Simulation summary

compound, symmetry, case, functional, remark, result
Nb₃Te₅Se, "Cm, #8", -, rVV10, -, cell volume per atom 27 A^3/atom
distrontium copper trioxide, "Immm, #71", -, HSE06 hybrid DFT, -, DOS near E_F (about ±0.4 eV) 0.090 states/eV per atom
BiSnAu₂, -, "slab cut parallel to the (001) plane, film thickness ca. 8 Å, Miller–Bravais indices {10-10} in the hexagonal parent, In substitution at the outermost Bi positions", DFT (PBEsol), -, DOS near E_F (about ±0.2 eV) 0.461 states/eV per atom
Cu₂Co₂MoNb₃, "P4mm, #99", -, r2SCAN meta-GGA, -, cell volume per atom 14 A^3/atom
ordered InAs₀.₂Sb₀.₈ (010) surface, "Cm, #8", film 6.8 angstroms in thickness, DFT (PBEsol), -, valence band maximum below the vacuum level 4.7 eV
MgSbSe₂Br (100) surface, "C2/m, #12", film 13.0 angstroms in thickness, HISS+SOC, -, conduction band minimum below the vacuum level 4.2 eV
ZnSnCdO₃ (010) surface, "P2₁/m, #11", film 8.8 angstroms in thickness, PBEsol+U, -, valence band maximum below the vacuum level 5.2 eV
Ti₂Si (101̄0) surface, "P6̄2m, #189", film 11.8 angstroms in thickness, GAM, -, WF 3.8 eV
SnGa₂CdO₆, "C2/c, #15", "In replacing Sn, 1 of 4 replaced", PET-OMat-S (machine-learned potential), -, substitution energy 1.4 eV
CuIrTi₄, -, "slab cut parallel to the (110) plane, film thickness ~8 Å", HISS, -, WF 4.2 eV
rutile molybdenum(IV) oxide (110) surface, "P4₂/mnm, #136", film 9.8 angstroms in thickness, PET-OMat-S (machine-learned potential), -, surface energy per unit area 1.2 J/m^2
La4Zn3Ga, R-3m, "(11-20) surface, 5.2 Å film", HSE06 hybrid DFT, -, DOS near E_F (about ±0.2 eV) 1.053 states/eV per atom
Al₆CuRu₃, "Amm2, #38", "neutral vacant Al site (site 3 of 6), 30 atoms/cell", r2SCAN meta-GGA, -, DOS near E_F (about ±0.4 eV) 0.347 states/eV per atom
MoNb₂Zr (110) surface, "P4/mmm, #123", film 4.6 angstroms in thickness, r2SCAN meta-GGA, -, mean nearest-neighbour distance 2.632 Å; film thickness measured between the outermost atomic centers 2.224 Å; shortest interatomic distance d_min 2.546 Å
rhombohedral double perovskite TaBiBa₂O₆, -, "Ge replacing Ta, 1 of 4 replaced", r2SCAN meta-GGA, -, lattice parameter along the a axis 6.028 Å; cell parameter along the c axis 14.67 Å; mean distance between the dopant and its 6 nearest neighbours 1.948 Å; volume change per atom -2.466 %
ZnCo₃ (110) surface, "P4/mmm, #123", film 3.6 angstroms in thickness, SOGGA, -, DOS near E_F (about ±0.2 eV) 1.293 states/eV per atom; largest atomic spin magnetic moment 1.717 Bohr magnetons
Rh₅ZrSi, "P4/mmm, #123", "neutral antisite Rh on the Si sublattice, 28-atom supercell, referenced to the pure elements", r2SCAN meta-GGA, -, E_form 4.6 eV
AgPt₂Mo (110) surface, "P4/mmm, #123", film 3.9 angstroms in thickness, r2SCAN+SOC, -, WF 4.9 eV
Cd3ZnS4, Amm2, "neutral O interstitial, 32-atom cell, from the pure elements", DFT-LDA, doubtful: it includes the strain energy of another functional's geometry, E_form -0.7 eV
Al₄Ag₃ (112̄0) surface, "R3̄m, #166", film 4.4 angstroms in thickness, TASK, "doubtful: the cells may differ in a second way, such as a distortion that only some of them made, so their differences needn't come from the stated change", DOS near E_F (about ±0.2 eV) 0.177 states/eV per atom
ZrNH, F-43m, -, HISS, -, computed smallest valence-to-conduction band gap at the same k-point 3.515 eV
ScYSb₂, "R3̄m, #166", "Ge replacing Sb, 1 of 14 replaced", PET-OMat-S (machine-learned potential), -, substitution energy 0.8 eV
Cu₃Ti₂Si, "P6₃/mmc, #194", -, DFT (PBEsol), -, polycrystalline transverse sound velocity 3.701 km/s; θ_D from the mean sound velocity 520.7 K
Sc3CuO6, P-1, -, HSE06 hybrid DFT, -, formation enthalpy -2.9 eV per atom
VNbO4, Cmm2, -, GAM, -, DOS near E_F (about ±0.2 eV) 0.558 states/eV per atom; electron spin polarization in an energy window around E_F 87.68 %; largest atomic spin magnetic moment 1.659 Bohr magnetons
CrTiZrN3, I4mm, "B substituting for N (next to 4 Cr, 1 Ti and 1 Zr), 1 in 15", DFT (PBEsol), -, lattice parameter along the a axis 3.073 Å; cell parameter along the c axis 12.88 Å; mean distance between the dopant and its 6 nearest neighbours 2.126 Å; volume change per atom 0.620 %
ordered Ta₀.₂₅Nb₀.₇₅Mo, "Pmmm, #47", "neutral vacant Nb site (site 1 of 2), 32 atoms/cell", SG4, -, DOS near E_F (about ±0.4 eV) 0.821 states/eV per atom
Zr3Ti2O5, C2/m, -, OFR2, doubtful: it includes the strain energy of another functional's geometry, enthalpy of mixing ΔH_mix from the C2/m end members TiO and ZrO 26.69 meV atom⁻¹
Y8Sb3Te4S, R-3m, "Ge substituting for Sb, 1 in 6", r2SCAN+rVV10, -, DOS near E_F (about ±0.4 eV) 0.395 states/eV per atom
Zr₅Si₃N, "P6₃/mcm, #193", "Hf replacing Zr (8-fold site), 1 of 20 replaced", optB88-vdW, -, DOS near E_F (about ±0.4 eV) 0.445 states/eV per atom
Sn₂Nb₃Hf₃, "R3̄, #148", -, DFT (PBEsol), -, cell volume per atom 20 A^3/atom
Ag₅Au₂Pd, "Pbam, #55", "Ni replacing Ag (site 1 of 3), 5% Ni doping", DFT (PBEsol), -, DOS near E_F (about ±0.4 eV) 0.348 states/eV per atom